DFT results

## Cr-doped wurtzite AlN with Cr on 4.17% of cation sites, stress-free, one quasi-random Al46Cr2N48 cell, uniform polarization reversal through the layered hexagonal structure
DFT (r2SCAN) results
remark: the same calculation in r2SCAN+rVV10 missed its lab check; real films switch at far lower fields
intrinsic coercive field from the path's steepest slope (forward): 28.7 MV/cm
intrinsic coercive field from the path's steepest slope (backward): 28.6 MV/cm

## polar orthorhombic (Pca21) ZrO2 with Ba on 3.12% of the cation sites and compensating vacancies on 1.56% of the O sites, (001) film at +2% biaxial strain, one quasi-random Zr31BaO63 cell, uniform polarization reversal with oxygen crossing the cation planes, through Pbcm
DFT (r2SCAN) results
remark: the same calculation in r2SCAN+rVV10 missed its lab check; real films switch at far lower fields
intrinsic coercive field from the path's steepest slope (forward): 15.1 MV/cm
intrinsic coercive field from the path's steepest slope (backward): 14.9 MV/cm